{"compound": "B₃CsH₃", "space_group": "Fm-3m", "system": "silicon replacing boron (SiB), 1 of 24 replaced", "method": "LDA", "remark": "doubtful", "net spin moment of the cell [μB]": 0.500, "largest spin moment on one atom [μB]": 0.008}
{"compound": "C₄CdHgN₄S₄", "space_group": "I-4", "system": "phosphorus replacing sulfur (PS), 12.5% P doping", "method": "LDA", "net spin moment of the cell [μB]": 1, "largest spin moment on one atom [μB]": 0.320}
{"compound": "TiSnS2Se2", "space_group": "P-3m1", "system": "Nb substituting for Ti, 1 in 4", "method": "SCAN", "remark": "doubtful", "net spin moment of the cell [μB]": 1, "largest spin moment on one atom [μB]": 0.474}
{"compound": "AcZn2PN4", "space_group": "I-42m", "system": "neutral P-on-Zn antisite, 32-atom cell", "method": "r²SCAN", "net spin moment of the cell [μB]": 1, "largest spin moment on one atom [μB]": 0.170}
{"compound": "ordered In₀.₂₅Ga₀.₇₅N", "space_group": "P3m1", "system": "neutral vacancy on the gallium sublattice (VGa) (site 1 of 6), 48-atom supercell", "method": "r²SCAN", "net spin moment of the cell [μB]": 3, "largest spin moment on one atom [μB]": 0.600}
{"compound": "AlSBr", "space_group": "C2/m", "system": "Cd substituting for Al, 1 in 12", "method": "r2SCAN+D3(BJ)", "net spin moment of the cell [μB]": 1, "largest spin moment on one atom [μB]": 0.476}
{"compound": "CoPt3", "space_group": "Pm-3m", "system": "Be substituting for Co, 1 in 8", "method": "r2SCAN+rVV10", "remark": "doubtful", "net spin moment of the cell [μB]": 19.78}
{"compound": "cinnabar-type mercury(II) telluride", "system": "cobalt replacing mercury (CoHg), 8.33% Co doping", "method": "PBEsol", "remark": "doubtful: the moment doesn't fit the electron count, so bands are partly filled on this k-mesh", "net spin moment of the cell [μB]": 2.841, "largest spin moment on one atom [μB]": 1.851}
{"compound": "O₅TaV", "space_group": "Pnma", "system": "palladium replacing vanadium (Pd_V), 1 of 4 replaced", "method": "r2SCAN+rVV10", "remark": "doubtful: the moment doesn't fit the electron count, so bands are partly filled on this k-mesh", "net spin moment of the cell [μB]": 1.5, "largest spin moment on one atom [μB]": 0.506}
{"compound": "cubic zirconium pyrovanadate", "space_group": "Pa-3", "system": "iridium replacing zirconium (Ir_Zr), 1 of 4 replaced", "method": "PBEsol", "net spin moment of the cell [μB]": 1, "largest spin moment on one atom [μB]": 0.426}
{"compound": "Ga₄SSe₂Te", "space_group": "P3m1", "system": "antimony replacing sulfur (SbS), 1 of 4 replaced", "method": "LDA", "remark": "doubtful", "net spin moment of the cell [μB]": 0.006, "largest spin moment on one atom [μB]": 0.000}
{"compound": "CuZn2AlS4", "space_group": "I-42m", "system": "Pb substituting for Al, 1 in 5", "method": "LDA", "net spin moment of the cell [μB]": 0.926, "largest spin moment on one atom [μB]": 0.158}
{"compound": "Cs₂P₂Se₆Zn", "space_group": "P-1", "system": "arsenic replacing selenium (AsSe) (site 1 of 6), 1 of 24 replaced", "method": "PBEsol", "net spin moment of the cell [μB]": 1, "largest spin moment on one atom [μB]": 0.221}
{"compound": "CdCu₂GeSe₂Te₂", "space_group": "C2", "system": "iron replacing germanium (FeGe), 1 of 4 replaced", "method": "r2SCAN+rVV10", "net spin moment of the cell [μB]": 4, "largest spin moment on one atom [μB]": 3.490}
{"compound": "stannite copper zinc tin sulphide", "system": "ruthenium replacing copper (RuCu), 1 of 8 replaced", "method": "MS0", "net spin moment of the cell [μB]": 2.927, "largest spin moment on one atom [μB]": 1.835}
{"compound": "LiInW2O8", "space_group": "C2/c", "system": "Cl substituting for O (site 4 of 4), 1 in 32", "method": "PBEsol", "remark": "doubtful: the moment doesn't fit the electron count, so bands are partly filled on this k-mesh", "net spin moment of the cell [μB]": 0.809, "largest spin moment on one atom [μB]": 0.142}
{"compound": "CuMoNbW", "space_group": "F-43m", "system": "cobalt replacing copper (CoCu), 1 of 8 replaced", "method": "r²SCAN", "remark": "doubtful: the moment doesn't fit the electron count, so bands are partly filled on this k-mesh", "net spin moment of the cell [μB]": 1.165, "largest spin moment on one atom [μB]": 1.730}
{"compound": "C₆Si₅Ti", "space_group": "R3", "system": "indium replacing titanium (InTi), 1 of 4 replaced", "method": "r²SCAN", "net spin moment of the cell [μB]": 1, "largest spin moment on one atom [μB]": 0.257}
{"compound": "Ba₃Nb₂O₉Sr", "space_group": "P-3m1", "system": "rubidium replacing barium (RbBa) (12-fold site), 1 of 9 replaced", "method": "BEEF-vdW", "net spin moment of the cell [μB]": 0.998, "largest spin moment on one atom [μB]": 0.117}
{"compound": "Hf₂S₈SnTi", "space_group": "P3m1", "system": "neutral vacancy on the sulfur sublattice (VS) (site 4 of 8), 36-atom supercell", "method": "r2SCAN+rVV10", "net spin moment of the cell [μB]": 1.949, "largest spin moment on one atom [μB]": 0.531}
{"compound": "α-germanium(II) telluride", "space_group": "R3m", "system": "chromium replacing germanium (CrGe), 3.7% Cr doping", "method": "PBEsol", "net spin moment of the cell [μB]": 4, "largest spin moment on one atom [μB]": 3.604}
{"compound": "AuCsS", "space_group": "Cmcm", "system": "arsenic replacing sulfur (AsS), 1 of 8 replaced", "method": "r2SCAN+D3(BJ)-ATM", "net spin moment of the cell [μB]": 1, "largest spin moment on one atom [μB]": 0.349}
{"compound": "SiCl₂ (silicon(II) chloride)", "space_group": "Pnma", "system": "arsenic replacing silicon (AsSi), 1 of 8 replaced", "method": "r2SCAN+rVV10", "remark": "doubtful", "net spin moment of the cell [μB]": 0.167, "largest spin moment on one atom [μB]": 0.018}
{"compound": "K2InBiCl6", "space_group": "R3", "system": "neutral K interstitial, 30-atom cell", "method": "LDA", "net spin moment of the cell [μB]": 1, "largest spin moment on one atom [μB]": 0.273}